Calculated properties

Crystal; Case; Method; Remark; Segregation energy from its most stable site in bulk Ir (negative if bound) (most stable site) [eV]
H at the Σ9 (114)[1-10] symmetric tilt grain boundary in fcc Ir; areal solute density 0.8 atoms/nm²; RPBE; "the same calculation in r2SCAN missed its lab check; a lower structure may exist"; -0.71